PBEsol at r²SCAN's lattice gives the fluorine-germanium pair (FN–GeGa) in hexagonal gallium mononitride (Cs-symmetric defect, net charge +1) an average distance between the defect F atom and 3 neighboring Ga atoms of 2.041 angstrom.